{"compound": "TiN(100) (clean surface)", "system": "reaction [C6H6N]* + Ru(tmm)(CO)3 → [C6H6N]Ru(tmm)(CO)2* + CO (Ru(tmm)(CO)3 = tricarbonyl(trimethylenemethane)ruthenium) at a full inhibitor layer of aniline (bound by aniline → C6H6N* + ½ H2; 4.5 per nm²), less one molecule per cell,, 1.78 nm² cell", "method": "r²SCAN+rVV10", "remark": "an unconfirmed saddle", "Bader charge of the reacting N atom at the transition state [e]": -1.25, "Bader charge of the reacting Ru atom at the transition state [e]": 0.89, "Bader charge of the reacting C atom at the transition state [e]": 1.14}
{"compound": "single B-for-Al substitution in the surface plane of RuAl(110) with mixed Al/Ru termination", "method": "RPBE on rescaled rev-vdW-DF2 geometries", "remark": "the same calculation in rev-vdW-DF2 missed its lab check on pure metals", "substitution energy of B for Al (B referenced to gas-phase BH3 minus 3/2 H2, Al to solid Al) [eV]": 0.60, "solute segregation energy (zero at the corresponding site 4.2 Å deep, negative where this site is more stable) [eV]": -0.60}
{"compound": "amorphous In-Ga-Zn oxide (In:Ga:Zn = 1:3:6)", "system": "Zn atom (bonded to 4 O at 1.93 to 2.21 Å), defect-free, quenched sample 3", "method": "r²SCAN", "remark": "such values missed their lab check; a learned potential made the glass", "⁶⁷Zn quadrupolar coupling constant C_Q [MHz]": 33.9, "asymmetry η_Q of the quadrupole coupling tensor": 0.24}
{"compound": "InGaZnO4", "space_group": "P2/m", "system": "vanadium (V, which isn't a vacancy) on Ga's site, with its cations ordered, net spin 0 μB at charge +2 and 1 μB at charge +1", "method": "r²SCAN", "remark": "such values missed their lab check", "lattice relaxation energy in charge state +2, starting from the relaxed structure of charge state +1 [eV]": 0.94, "S_HR in charge state +2, from the geometry of charge state +1": 23, "effective phonon frequency ħΩ for charge state +2 in the +2/+1 configuration coordinate diagram [meV]": 34, "effective phonon frequency ħΩ for charge state +1 in the +2/+1 configuration coordinate diagram [meV]": 33}
{"compound": "Al2O3 layer on the 4H-SiC(0001) surface", "system": "C atom (bonded to 1 O at 1.46 Å and 3 Si at 1.88 to 1.90 Å; 1.0 Å into the 4H-SiC from the interface at the C face (000-1) of 4H-SiC) in a stack", "method": "PBEsol ΔSCF on HSE06 geometries", "remark": "atoms' shifts narrowly missed their lab check; one small model of the interface", "carbon 1s binding energy minus its average over the interior of the 4H-SiC [eV]": 1.63, "initial-state C 1s binding-energy shift, referenced to the average in the 4H-SiC interior [eV]": 1.37, "final-state (relaxation) component of the C 1s chemical shift referenced to the mean peak position inside the 4H-SiC [eV]": 0.26}
{"compound": "gaseous Mo(MeCp)(CO)2", "system": "name: dicarbonyl(methylcyclopentadienyl)molybdenum", "method": "r²SCAN-D4//ωB97X-D3(BJ)", "remark": "a ground state's spin is unsure", "adiabatic ionization energy (AIE) [eV]": 6.90}
{"compound": "Fe-doped m-ZrO2 (P21/c), 6.25 cat% Fe, with 1.56% compensating O vacancies", "system": "stress-free, one quasi-random Zr30Fe2O63 cell", "method": "PBEsol", "remark": "not checked against measurements", "orientationally averaged ε_∞": 5.44}
{"compound": "F-covered amorphous HfO2 (6.7 F atoms/nm²)", "system": "reaction Hf* + 4 F* + 3 Hhfac(g) → Hf vacancy + HfF(hfac)3(g) + 3 HF(g) at a top Hf atom (originally bonded to 5 F and 1 O), 1.19 nm² cell", "method": "rev-vdW-DF2//r²SCAN+rVV10", "remark": "r2SCAN+rVV10 missed its lab check on which materials etch; one patch of a glass that a learned potential made; the surface is metastable, as it has a lower form", "overall reaction energy per atom removed [eV]": 3.15}
{"compound": "gas-phase dissociative electron attachment e⁻ + PMe2(OSiMe3) → PMe2 + OSiMe3⁻", "method": "PBE0-D3(BJ)//ωB97X-D3(BJ)", "remark": "not checked against measurements", "minimum energy thermochemically required for the reaction at 0 K [eV]": 1.37}
{"compound": "corundum (aluminum oxide)", "system": "Ru substitutional on Al (Ru_{Al}), charge -1", "method": "HSE06", "on-site force constant of Ru along the softest direction [eV/Å²]": 35.6, "intermediate principal value of the onsite force-constant tensor Φ_ii of the ruthenium atom [eV/Å²]": 36.8, "maximum principal value of the onsite force-constant tensor Φ_ii of the ruthenium atom [eV/Å²]": 36.8}
{"compound": "elementary step SiBrI3* + * → SiBrI2* + I* on tetragonal WSi2(112) with Si termination", "method": "RPBE//rev-vdW-DF2", "remark": "not checked against measurements; an adsorbate has partly split", "reaction energy with each species adsorbed separately [eV]": -0.34}
{"compound": "the reactant complex of the gas-phase protolysis ZnCl2 + H2O2 → Zn(OOH)Cl + HCl", "system": "singlet", "method": "PW6B95-D3(BJ)//ωB97X-D3(BJ)", "remark": "not checked against measurements", "enthalpy at 298 K with respect to the infinitely separated reactants [kJ mol⁻¹]": -52.6}
{"compound": "water attack on cluster-modeled SiO2 (Si(OH)3-OSi(OH)F2) with Si-O bond rupture in aqueous solution", "system": "3 further explicit waters, in pure water, associative path", "method": "ωB97M-V/C-PCM//B3LYP-D4", "remark": "this method missed its lab check", "Gibbs energy of activation at 25 °C taken as the largest increase from the reactants or any preceding minimum [kJ mol⁻¹]": 76.1, "log10 k (Eyring, per bond, k in s⁻¹, 25 °C, pure water)": -0.5}
{"compound": "Ge", "space_group": "Fd-3m", "system": "interstitial Pt at the intrinsic stacking fault on (111), charge 0", "method": "r²SCAN (VASP)", "remark": "not checked against measurements", "minimum segregation energy over the fault sites (E_seg < 0 when bound) [eV]": -0.356}
{"compound": "clean anatase TiO2(101) surface", "system": "O atom (in MoO2; bonded to Mo) of the adsorbed product of the step MoO2Cl* → MoO2* + Cl* (earlier: MoO2Cl2 dissociates at its bond to Cl), coverage 0.86 per nm²", "method": "r²SCAN ΔSCF on r²SCAN+rVV10 geometries", "remark": "not checked against measurements; the product may have lower forms", "O 1s XPS chemical shift referenced to the O atom bonded to Mo in the free MoO2Cl2 molecule [eV]": -2.35, "initial-state contribution to the O 1s core-level shift relative to O bonded to Mo in gas-phase MoO2Cl2 [eV]": -0.78, "final-state term of ΔBE(O 1s) vs. gas-phase MoO2Cl2 (reference O bonded to Mo) [eV]": -1.57}
{"compound": "an extra Rh atom in amorphous HfO2", "system": "charge 0, mean over cells' lowest sites", "method": "r²SCAN", "remark": "a learned potential made the glass", "Bader partial charge of rhodium [e]": 0.17, "total magnetic moment [Bohr magnetons]": 1}
{"compound": "AlH(CH3)(ads) → AlH(ads) + CH3(ads) on mixed-terminated (Al/Ni) NiAl(110)", "method": "harmonic transition-state theory on optB88-vdW//rev-vdW-DF2", "remark": "the same calculation in rev-vdW-DF2 missed its lab check on barriers", "log10 of the forward rate coefficient in s⁻¹ at 200 °C": 1.8, "log10 of the forward rate coefficient in s⁻¹ at 300 °C": 3.6, "log10 of the forward rate coefficient in s⁻¹ at 400 °C": 4.8, "common logarithm of the rate constant of the back reaction in s⁻¹ per site, at 300 °C and unit coverages": 11.9}
{"compound": "amorphous In-Ga oxide (In:Ga = 2:1)", "system": "In atom (with a share of the trapped electrons; neighbours O at 2.16, 2.16, 2.22 and 2.24 Å; nearest metal Ga at 2.92 Å; 2.13 Å from the defect) at an O vacancy (charge 0; the missing O was bonded to 1 In and 2 Ga; nearest metals Ga at 2.0 Å, In at 2.1 Å, Ga at 2.3 Å, In at 2.4 Å and In at 3.2 Å)", "method": "LAK on r²SCAN geometries", "remark": "such values missed their lab check, which had only other elements; a learned potential made the glass", "quadrupole coupling constant C_Q of ¹¹⁵In [MHz]": -75, "asymmetry η_Q of the quadrupole coupling tensor": 0.74}
{"compound": "gas-phase reaction ZrCl3(OiPr) → ZrHCl3 + Me2CO", "method": "CCSD(T)//PBE0-D3(BJ)", "remark": "not checked against measurements", "reaction enthalpy ΔH_r at T = 298 K [kJ mol⁻¹]": 263.9}
{"compound": "TaC (tantalum monocarbide)", "space_group": "Fm-3m", "system": "Cl randomly substituted for C, 2.9 per 100 lattice sites, or 6% of the C sites", "method": "PBEsol", "typical nearest-neighbour Cl–Cl separation [Å]": 4.80, "typical interatomic distance from chlorine to the closest carbon atom [Å]": 3.08, "typical interatomic distance from chlorine to the closest tantalum atom [Å]": 2.49, "typical nearest-neighbour C–C separation [Å]": 3.11, "typical interatomic distance from carbon to the closest tantalum atom [Å]": 2.21, "typical nearest-neighbour Ta–Ta separation [Å]": 3.00}
{"compound": "the aqueous equilibrium [Cu(H2O)4]⁺ + C2H2N3⁻ ⇌ [Cu(C2H2N3)(H2O)] + 3 H2O", "system": "ligand, in any protonation state: 1,2,3-triazole", "method": "r²SCAN-D4/SMD//B3LYP-D4 with no outer waters", "remark": "the same calculation in ωB97M-V/SMD missed its lab check; the method's mean absolute error on like measurements is 8.8 log units", "common logarithm of the equilibrium binding constant at 25 °C": 14.4}
{"compound": "the gas-phase dissociative ionization e⁻ + Mo(CO)4(CNMe) → Mo(CO)4 + CNMe⁺ + 2 e⁻", "system": "CNMe: methyl isocyanide", "method": "PBE0-D3(BJ)//ωB97X-D3(BJ)", "remark": "not checked against measurements", "minimum energy thermochemically required for the reaction at 0 K [eV]": 13.06}
{"compound": "c-silicon", "system": "Sn–F complex (Sn_{Si}–F_{i}), charge 0, spin 1/2, about Cs symmetry, nucleus: Si with 3 Si at 2.33 Å and 1 Sn at 2.51 Å, 2.51 Å from the atom with the most spin", "method": "PBEsol on HSE06 geometries", "remark": "this charge is never the stable one; probably depends on the cell's size", "integrated spin magnetization in the atom's Voronoi volume [electrons]": 0.036}
{"compound": "Σ11 (441)/(-2-25)[1-10] asymmetric tilt grain boundary in fcc Ir", "method": "LAK + Landauer transport", "remark": "the same calculation in r2SCAN missed its lab check", "resistance-area product [fΩ m²]": 0.615, "mean reflection coefficient for electrons arriving from the (441) grain [%]": 54.6, "mean reflection coefficient for electrons arriving from the (-2-25) grain [%]": 55.2, "Landauer conductance per unit area [×10¹⁵ S/m²]": 0.8931}